{"formula": "Cs4NaBi2", "sg": "R-3m", "xc": "r2SCAN+rVV10", "D_calc [g/cc]": 4.65, "energy above the convex hull of competing phases [meV per atom]": 25, "E_coh [eV per atom]": 1.85}
{"formula": "orthorhombic BeB₂C₂", "sg": "Pbcn", "xc": "r²SCAN", "net magnetic moment μ [μ_B/atom]": 0.0}